| Formula | Symmetry | Case | Functional | Computed Eg [eV] | measured |
|---|---|---|---|---|---|
| NPdTi2(11-20) slab | P63/mmc, hexagonal | 7.4 Å film | SG4 | 0.0 | - |
| Fe2NiPt3 | P4/mmm, tetragonal | - | HSE06 | 0.0 | - |
| Ir5V3 | Amm2, orthorhombic | - | PBEsol+SOC | 0.0 | - |
| HfNb2Ta2 | - | (0001) thin film, about 10 Å thick (on the ordered crystal's own axes), with Mo for the outermost Ta | r2SCAN | 0.0 | - |
| Ge3O4SiSr12 | Pm, monoclinic | - | HSE06 | 0.9 | - |
| Ga2InP2Sb | Cm, monoclinic | - | r²SCAN+D4+SOC | 0.8 | - |
| F5NaORb2Zr(100) slab | I4mm, tetragonal | 9.2 Å film | r2SCAN | 5.1 | - |
| CuSi2Zr(100) slab | P4/nmm, tetragonal | 5.5 Å film | LDA | 0.0 | - |
| GaSc | Cmcm, orthorhombic | - | r²SCAN+SOC | 0.0 | - |
| arsenic selenide (As2Se3) | Pnma, orthorhombic | - | HSE06 | 1.4 | As2Se3 (amorphous): optical gap 1.76 eV (Tauc plot) |
| AuLaO3(100) slab | P21/m, monoclinic | 3.8 Å film | HSE06 | 3.3 | - |
| GdInPt2 | - | (10-10) thin film, about 8 Å thick, with La for the outermost Gd | PBEsol | 0.0 | - |